Simulation summary

Crystal & Symmetry & System & Functional & Remark & Result \\
\hline
trigonal FeNiSe & P3̄m1 & - & PBEsol+DMFT & - & largest long-lived d-shell local moment in the paramagnetic state 2.446 Bohr magnetons; largest instantaneous d-shell moment m_inst 2.688 Bohr magnetons \\
rhombohedral NiGeO₃ & R3̄ & on the lattice of NiTiO3 & PBEsol+DMFT & - & largest long-lived d-shell local moment in the paramagnetic state 1.897 Bohr magnetons; largest instantaneous d-shell moment m_inst 1.925 Bohr magnetons \\
tetragonal Mn₂Cu₉Sb & P4/mmm & at 3 GPa & PBEsol+DMFT & - & largest long-lived d-shell local moment in the paramagnetic state 3.566 Bohr magnetons; largest instantaneous d-shell moment m_inst 3.686 Bohr magnetons \\
Hf3Zr2VN6 & P3m1 & -1% biaxial strain in the (0001) plane & PBEsol+DMFT & - & largest long-lived d-shell local moment in the paramagnetic state 0.622 Bohr magnetons; largest instantaneous d-shell moment m_inst 1.829 Bohr magnetons; quasiparticle mass enhancement 1.254 \\
tetragonal BaMn₂Ge₂ & I4/mmm & +2% biaxial strain in the (001) plane, other dimensions held & PBEsol+DMFT & - & largest long-lived d-shell local moment in the paramagnetic state 2.634 Bohr magnetons; largest instantaneous d-shell moment m_inst 3.058 Bohr magnetons \\
tetragonal Ti₃Cu₄ & I4/mmm & -2.4% uniaxial strain along [001], other dimensions held & PBEsol+DMFT & - & largest long-lived d-shell local moment in the paramagnetic state 0.359 Bohr magnetons; largest instantaneous d-shell moment m_inst 1.695 Bohr magnetons; quasiparticle mass enhancement 1.321 \\
Co3Rh3Pt2 & Pmm2 & - & PBEsol+DMFT & - & largest long-lived d-shell local moment in the paramagnetic state 1.260 Bohr magnetons; largest instantaneous d-shell moment m_inst 1.810 Bohr magnetons; quasiparticle mass enhancement 2.341 \\
CrMnIrNi & Pmmm & - & PBEsol+DMFT & not the ground state & largest long-lived d-shell local moment in the paramagnetic state 1.280 Bohr magnetons; largest instantaneous d-shell moment m_inst 2.382 Bohr magnetons; quasiparticle mass enhancement 2.039 \\